## HfGeTe₄ (space group Cmc2₁)
r2SCAN+D4 results
phonon thermal conductivity κph in the direction where it is highest, from the Boltzmann equation with r2SCAN at 300 K: 6.32 W/(m K)

## Sn₂Cu₂La₃ (space group Immm)
r2SCAN+rVV10, with independent particles results
k (film, λ = 248 nm): 2.23
248 nm refractive index (RI) of the film: 2.00

## Ir₃La₄Ge (space group Pmm2)
the Boltzmann equation for a metal (on r2SCAN's electron-phonon coupling, with PBEsol's spin-orbit correction) results
electron λ_mfp (300 K, r2SCAN, any SOC correction applied): 3.7 nm
phonon-limited electrical resistivity at 300 K (r2SCAN, including any spin-orbit correction): 73.46 μΩ·cm
r2SCAN square-wire resistivity ρ (w = 8 nm, T = 300 K, any SOC correction included): 65.3 μΩ·cm
τ_Drude (300 K, r2SCAN, SOC-corrected where applicable): 8.5 fs
resistivity anisotropy ρ_max/ρ_min: 2.83
phonon-limited resistivity along the most conductive direction at 300 K: 53.63 μΩ·cm

## LuLi₃O₃ (space group R3̄)
HSE06 hybrid DFT results
computed band gap: 6.29 eV